DFT results

When La5Sn2Si2 (space group Cmce) is calculated with DFT-r2SCAN, the electric field gradient (EFG) Vzz at tin nuclei is 10.5 ×10²¹ V/m², the electric field gradient asymmetry η at the tin nucleus is 0.31, the electric field gradient (EFG) Vzz at silicon nuclei is 3.47 ×10²¹ V/m² and the electric field gradient asymmetry η at the silicon nucleus is 0.18.

We ran r²SCAN+rVV10 on H10B2N2 (space group Pc) and found that its ∂Eg/∂p is -7.8 meV/GPa, its computed bandgap volume deformation potential αV is 0.13 eV, its computed volume deformation potential of the minimum direct band gap is 0.10 eV and its K is 16.6 GPa.

We ran DFT-HSE06 on the rubidium lutetium oxide RbLuO2 (space group R-3m) and found that its computed energy band gap is 5.0 eV.

We ran DFT-HSE06 on GaTlTeO6 (space group P-31c) and found that its computed energy band gap is 2.1 eV.